Simulation summary

The reaction nPrCOOH → C4H7O2* + H* (by O-H scission; nPrCOOH = butanoic acid) on bare Ru(0001) (1.01 nm² cell, gas at 10 Pa) was studied in transition-state theory on optB88-vdW//r²SCAN+rVV10 (remark: r2SCAN+rVV10 missed its lab check on sticking probabilities; with estimated vibrations), where its Arrhenius activation energy of the surface reaction starting from the adsorbed state at 250 °C equals 0.25 eV, its log10 of the rate constant from the adsorbed state in s⁻¹ at 250 °C equals 10.6, its log10 of the reverse rate constant in s⁻¹ at 250 °C equals 0.9 and its log10 of the reactive sticking probability at 250 °C equals 0.0.
the third transition state in the aqueous cleavage of the Si-O bond of Si(OH)2F-OSi(OH)3 (a cluster model of SiO2) by H2O2 (keeping its O-O bond) (3 further explicit waters, etchant at 1 mol/L, associative path; at this point: Si-O breaks) was studied in B3LYP-D4/C-PCM, where its Si-O bond distance (bond to the leaving group) equals 2.246 angstrom and its magnitude of the imaginary wavenumber equals 134 1/cm.
the 2nd intermediate in Ge-Si cleavage with OH⁻(aq) as the etching species and the Ge(GeH3)(SiH3)(OH)-SiH3 cluster standing in for SiGe (3 further explicit waters, etchant at 1 mol/L, associative path; at this point: with the bond broken and a new group on the center) was studied in ωB97M-V/SMD//B3LYP-D4, where its intrinsic atomic orbital (IAO) charge on the Ge center equals 0.85 e and its charge of the departing Si atom in the intrinsic atomic orbital basis equals -0.27 e.
Within HSE06 on r²SCAN geometries, an O atom (bonded to 1 In, 1 Ga and 1 Zn; 2.69 Å from the defect) at an O vacancy holding one H (charge +1; as H on metal; the missing O was bonded to 2 In, 1 Ga and 1 Zn; nearest metals Ga at 1.7 Å, Zn at 2.0 Å, In at 2.6 Å, In at 2.9 Å and Ga at 3.2 Å) in InGaZnO4 (amorphous, low density, 5.53 g/cm³) (remark: such values missed their lab check; a learned potential made the glass) is found to have a nuclear quadrupole coupling constant C_Q of ¹⁷O of 5.78 MHz.
The model's 5 O atoms bonded to two Hf in the amorphous HfO2 in a stack of amorphous HfO2 MIM capacitor with W(110) electrodes was studied in PBEsol on r²SCAN geometries (remark: atoms' shifts narrowly missed their lab check; one small model of the interface; the stack has a lower, rebuilt form; the shift's zero is unsure by a few tenths of an eV), where its mean O 1s initial-state CLS with respect to the average line position 3–5.5 Å from the metal in a-HfO2 equals -0.43 eV, its lowest O 1s binding energy shift without final-state screening, with zero at the mean line in amorphous HfO2 at a distance of 3 to 5.5 Å from the metal equals -0.67 eV and its maximum initial-state O 1s binding energy minus the mean value in the amorphous HfO2 layer 3–5.5 Å from the metal equals -0.20 eV.
A Ga atom (with a share of the trapped electrons; neighbours O at 1.84, 1.86 and 1.92 Å; nearest metal In at 2.59 Å; 2.91 Å from the defect) at an O vacancy holding one H (charge -1; as H on metal; the missing O was bonded to 3 Ga; nearest metals Ga at 1.8 Å, Ga at 2.0 Å, Ga at 2.3 Å, In at 2.8 Å and Ga at 2.9 Å) in a-InGaZnO (In:Ga:Zn = 1:4:1) was studied in r²SCAN ΔSCF (remark: not checked against measurements; a learned potential made the glass; metals trap two of the electrons, and in HSE06 such forms are almost never as stable as charge +1; includes a lasting rearrangement of the glass; without the cell's charged background, about 0.2 eV higher per unit of positive charge), where its Ga 2p core-level binding energy shift relative to the Ga average in the defect-free film equals -0.36 eV.
An O atom (neighbours Ga at 1.86 Å (which has 5 O), Zn at 2.01 Å (4 O), In at 2.19 Å (6 O), In at 2.52 Å (6 O); 2.33 Å from the defect) at interstitial H (charge 0; as H on metal; nearest metals Zn at 1.8 Å, In at 2.0 Å, In at 2.7 Å, Zn at 2.9 Å and Zn at 3.6 Å) in a-InGaZnO (In:Ga:Zn = 5:1:3) was studied in DFT-r2SCAN (remark: a learned potential made the glass; the structure isn't a minimum in HSE06; this form is never the stable one in HSE06), where its s contribution to the local spin moment in the PAW sphere equals 0.004 electrons and its atomic p spin population (PAW sphere) equals 0.086 electrons.
The reaction O-[C3H9Si]* + TaCl5 → O-TaCl4* + [C3H9Si]Cl at a full inhibitor layer of (dimethylamino)trimethylsilane (bound by SiMe3(NMe2) + H* → SiC3H9* + C2H7N; 2.8 per nm²) on amorphous SiO2 with 4.1 OH per nm² (1.45 nm² cell, gas at 10 Pa) was studied in transition-state theory on ωB97M-V//r²SCAN+rVV10 (remark: not checked against measurements; an unconfirmed saddle; one patch of a glass that a learned potential made; the slab has a lower form; with estimated vibrations), where its log10 of the net rate per site in s⁻¹ at 250 °C, ignoring competing reactions equals -6.9, its log10 of the net rate per site in s⁻¹ at 400 °C, ignoring competing reactions equals -5.0 and its log10 of the net rate per site in s⁻¹ at 550 °C, ignoring competing reactions equals -3.8.
the second intermediate in the aqueous cleavage of the Si-N bond of Si(NHSiH3)2F-NHSiH3 (a cluster model of silicon nitride) by NH2OH (by its O) (3 further explicit waters, etchant at 1 mol/L, associative path; at this point: adduct) was studied in B3LYP-D4/C-PCM, where its Si-N bond distance (bond to the leaving group) equals 1.724 angstrom, its silicon–oxygen distance in the new bond equals 1.778 angstrom and its bond angle between the newly attached and departing groups equals 96 deg.
Within rev-vdW-DF2, atomic Si adlayer on Ni(111) (0.85 nm² cell) (remark: lies above a mixture of thinner and denser layers in rev-vdW-DF2) is found to have an electron work function at a surface coverage of 4.7 nm⁻² of 5.06 eV, an average net Bader charge on each adsorbate at 4.7 nm^-2 of 0.34 e, an electron work function at a surface coverage of 7.1 nm⁻² of 5.03 eV, an average net Bader charge on each adsorbate at 7.1 nm^-2 of 0.32 e, an electron work function at a surface coverage of 9.4 nm⁻² of 4.91 eV and an average net Bader charge on each adsorbate at 9.4 nm^-2 of 0.26 e.
Within transition-state theory on rev-vdW-DF2//r²SCAN+rVV10, the reaction N-H* + MoCl5 → N-MoCl4* + HCl at a full inhibitor layer of CF3COOH (bound by CF3COOH + NH2* → C2O2F3* + NH3; 3.4 per nm²) on amorphous Si3N4 with 4.3×10¹⁴ cm⁻² NH2 and 4.3×10¹⁴ cm⁻² NH (1.16 nm² cell, gas at 10 Pa) (remark: not checked against measurements; its edge-sharing tetrahedra may be unusually reactive; one patch of a glass that a learned potential made; the slab has a lower form; with estimated vibrations) is found to have an Arrhenius activation energy of the surface reaction starting from the adsorbed state at 400 °C of 2.09 eV, a log10 of the rate constant from the adsorbed state in s⁻¹ at 400 °C of -4.9, a log10 of the reverse rate constant in s⁻¹ at 400 °C of -0.9 and a log10 of the reactive sticking probability at 400 °C of -18.8.
Within PBE0-D3(BJ)//ωB97X-D3(BJ), gaseous GeF2 (name: difluorogermylene) (remark: not checked against measurements) is found to have an adiabatic ionisation potential (AIP) of 11.42 eV, an E(neutral) − E(anion) with both at the neutral equilibrium geometry of 0.66 eV, an electron affinity E(optimized neutral) − E(optimized anion) of 0.82 eV and a vertical detachment energy (VDE) of the anion of 0.98 eV.
Within DFT-HSE06, an O vacancy near the interface of orthorhombic Hf0.5Zr0.5O2(100) on amorphous SiO2 (3.0 Å into the orthorhombic Hf0.5Zr0.5O2 from interface 1, at a site bonded to 2 Hf + 2 Zr, Fermi level at the VBM of orthorhombic Hf0.5Zr0.5O2, against O2 molecules) (remark: one site in one model; not checked against measurements) is found to have a defect formation energy in charge state +1 of 2.13 eV, a defect formation energy in charge state 0 of 6.27 eV, a defect formation energy in charge state -1 of 11.35 eV and a defect formation energy in charge state -2 of 16.53 eV.
the aqueous cleavage of the Si-O bond of Si(OH)2F-OSiH3 (a cluster model of SiO2) by NH3 (3 further explicit waters, etchant at 1 mol/L, associative path) was studied in ωB97M-V/C-PCM//B3LYP-D4 (remark: this method missed its lab check; the change with temperature is unreliable), where its log₁₀(k_TST/s⁻¹) per bond (80 °C, [etchant] = 1 M) equals -4.1.
An O atom (in C4H10AlO; bonded to C and Al, and to 2 Mo of the surface) of reacted AlMe2(OiPr) (split into C4H10AlO (on Mo) and CH3 (on Mo)) on bare Mo(110) (coverage 0.89 per nm²) was studied in RPBE ΔSCF on r²SCAN+rVV10 geometries (remark: not checked against measurements; other products may be lower), where its core-level O 1s binding-energy shift (relative to O bonded to C and Al in gaseous AlMe2(OiPr), after adding the adsorbate-free surface's work function) equals -0.19 eV.
A Ga atom (bonded to 5 O; 2.49 Å from the defect) at interstitial H (charge +1; as a hydroxyl; nearest metals Ga at 2.3 Å, Ga at 2.3 Å, Ga at 2.5 Å, Ga at 2.9 Å and In at 3.2 Å) in amorphous indium gallium oxide with an atomic In:Ga ratio of 1:1 was studied in DFT-r2SCAN (remark: such values missed their lab check; a learned potential made the glass), where its ⁷¹Ga quadrupolar coupling constant C_Q equals 19.2 MHz and its quadrupolar asymmetry equals 0.39.
Within transition-state theory on r²SCAN+rVV10, the reaction [C6H6N]* + RuCp2 → C5H5* + [C6H6N]Ru(C5H5) (RuCp2 = bis(cyclopentadienyl)ruthenium) at a full inhibitor layer of aniline (bound by aniline → C6H6N* + ½ H2; 5.4 per nm²) on bare (111) face of copper (1.48 nm² cell, gas at 10 Pa) (remark: not checked against measurements; a higher saddle may lie on the way; a surface atom is drawn up, over an unknown barrier; an inhibitor lifts off the surface, over an unknown barrier; from a constrained structure, not a true saddle; includes a rearrangement of the surface; the products lie above the transition state; the top may be a constrained point on the way into the layer; with estimated vibrations) is found to have a log10 of the frequency factor for reaction of the adsorbed molecule in s⁻¹ at 250 °C of 12.7 and a log10 of the rate constant from the adsorbed state in s⁻¹ at 250 °C of -23.1.
Si(CH3)3(N(C(CH3)(NCH3))(CH3))(ads) on iridium (111) was studied in detailed balance with unit sticking on rev-vdW-DF2 (remark: this method missed its lab check on binding energies), where its log10(k_des/s⁻¹) at 200 °C equals 1.7, its log10(k_des/s⁻¹) at 300 °C equals 5.3 and its log10(k_des/s⁻¹) at 400 °C equals 7.8.
Within DFT-r2SCAN, the asymmetric 52° (-8 -3 1)/(4 1 1) boundary in a θ-CuAl2 bicrystal is found to have a largest void radius, taken to atomic centers with no atomic radius subtracted of 2.17 angstrom.
polar Pca2₁ orthorhombic ZrO2 ((111) film at +3% biaxial strain) was studied in DFT-r2SCAN (remark: not checked against measurements), where its lattice parameter a equals 5.361 angstrom, its unit-cell edge b equals 5.137 angstrom and its c equals 5.142 angstrom.
The recoil ejection of O from the surface of clean monoclinic HfO2(-111) surface (kick along the outward normal to the O atom, which has 3 O-Hf bonds to the surface and lies 0.46 Å below the highest atom, 1.31 nm² cell at 0 K, one trajectory after a recoil of 10.77 eV) was studied in r²SCAN molecular dynamics, where its spin moment inside the atomic spheres of the oxygen at 56.74 fs equals 1.28 Bohr magnetons and its spin moment inside the atomic spheres of the oxygen at 71.35 fs equals 1.32 Bohr magnetons.
Within DFT-HSE06, a boron atom occupying a tin lattice site (BSn) in rutile tin(IV) oxide is found to have a shortest B–O bond length, q = -1 of 1.41 angstrom and a boron displacement from the lattice site in the -1 charge state of 1.15 angstrom.
the elementary step SiH4* + Cl* ⟶ SiH3* + HCl* on Cl-precovered Rh(111) at 6.0 Cl per nm² (1.01 nm² cell) was studied in rev-vdW-DF2 (remark: not checked against measurements; a pose with a barely broken bond is lower; an adsorbed state may be short-lived; it may split as it lands; a bond is so stretched that an adsorbate may be little more than its pieces), where its Δ_rE for separately adsorbed species equals -0.07 eV.
Cd substituting for Sn in free-standing monolayer 1T-SnS2 was studied in dielectric-dependent range-separated hybrid r²SCAN (remark: such values missed their lab check), where its (0/+1) donor level above the valence band equals 1.31 eV, its (0/+1) donor level below the conduction band equals 2.28 eV, its defect level ε(+1/0) with respect to the vacuum level equals -6.72 eV, its (-2/0) transition level above the valence band equals 2.26 eV, its (-2/0) transition level below the conduction band equals 1.33 eV and its defect level ε(0/-2) with respect to the vacuum level equals -5.77 eV.